Computed values

zirconium monotelluride (P4/nmm) by r2SCAN+D4 -> D_calc 7.08 g/cc, signed distance to the hull of all other phases (positive above) 47 meV atom⁻¹, density of states at the Fermi energy 0.38 per eV per atom
Fr2Si4O9 (C2/m), temperature: 300 by Boltzmann equation in the hybrid HSE06 -> avg. phonon linewidth/frequency (300 K, BTE, HSE06) 12.26 %